MnAu2Al [P63/mmc], neutral Au vacancy, 32-atom cell, from the pure elements / PET-OMat-S (machine-learned potential) / defect formation energy: 0.79 eV
monoclinic CaMg11Pd [C2/m], neutral vacant Pd site, pure-element reservoirs, 52-atom supercell / optB86b-vdW (remark: doubtful: it includes the strain energy of another functional's geometry) / defect formation energy: 2.26 eV
Ag2CuAl2 [R-3m], neutral Al-on-Ag antisite, 35-atom cell, from the pure elements / HSE06 (remark: doubtful: it includes the strain energy of another functional's geometry) / defect formation energy: -0.24 eV
Ti2FeCoSb2 [I-42d], neutral Fe-on-Co antisite, 24-atom cell, from the pure elements / MS1 (remark: doubtful: it includes the strain energy of another functional's geometry) / defect formation energy: 0.76 eV
SrYIr4 [F-43m], neutral Y-on-Ir antisite, 24-atom cell, from the pure elements / PET-OMat-S (machine-learned potential) / defect formation energy: 0.96 eV
orthorhombic ordered Cd0.75Hg0.25Se [Pmc21], neutral Hg on the Cd site (site 1 of 2), pure-element reservoirs, 32-atom supercell / r²SCAN+D4 / defect formation energy: 1.03 eV
MoCr4Ir [F-43m], neutral Mo vacancy, 24-atom cell, from the pure elements / r²SCAN / defect formation energy: 3.48 eV
hexagonal TiVInC [P63mc], neutral Ti self-interstitial, pure-element reservoirs, 32-atom supercell / PBEsol / defect formation energy: 5.46 eV